First-principles data

LaAgPb in P63mc, (11-20) surface, 7.3 Å film / LDA / density of states within about 0.2 eV of the Fermi energy 0.547 states/eV per atom
Cu3InO2 in Cmce / GGA-PBEsol / lattice constant a 5.849 Å / unit-cell parameter b 7.359 Å / c-axis lattice parameter 8.657 Å / theoretical density 6.016 g cm⁻³ / average nearest-neighbour interatomic distance 1.929 Å / smallest interatomic separation 1.821 Å
(110)-oriented ordered AgTe0.5S0.5 surface in Cmc21, 12.2 Å thick layer / r²SCAN / valence band maximum below the vacuum level 4.32 eV
Y5LaP6 in C2/m / WC / density of states within about 0.4 eV of the Fermi energy 0.136 states/eV per atom
Rh6VTa in P4/mmm, Hf_{Ta} center, 1/4 substitution / GGA-PBEsol / density of states within about 0.4 eV of the Fermi energy 0.660 states/eV per atom
ordered InP0.8Sb0.2 in Imm2 / sX-LDA / calculated band gap 0.17 eV
Mn2LaSiN in Cmcm / r2SCAN+SOC (remark: not the ground state) / density of states within about 0.2 eV of the Fermi energy 0.764 states/eV per atom / largest atomic spin magnetic moment 2.348 μ_B / largest orbital moment magnitude on any atom 0.016 μ_B
(010)-oriented CdCu2GeSTe3 surface in Cm, 12.7 Å thick layer / r2SCAN+D3(BJ) / valence band maximum below the vacuum level 5.12 eV
Hf3Ge2 in P4/mbm, Sn substituting for Hf (4-fold site), 1 in 18 / r²SCAN / substitution energy E_sub 2.06 eV
(010)-oriented CuAgCs2O4 surface in Amm2, 13.0 Å thick layer / HISS / E_vac − E_CBM 2.12 eV
ordered CdSe0.4Te0.6 in Imm2 / GGA-PBEsol / volume per atom 31.6 A^3/atom
Ta2CrS5Se in Cm, sheet, 1 layer / GGA-PBEsol / density of states within about 0.2 eV of the Fermi energy 0.414 states/eV per atom / degree of spin polarisation around EF -98.29 % / largest atomic spin magnetic moment 2.190 μ_B